Computed values

Q: What does DFT (PBE) give for the intermetallic BaIn4 (1 0 0) surface (#139) (4.9 Å slab)?
A: The work function is 3.80 eV.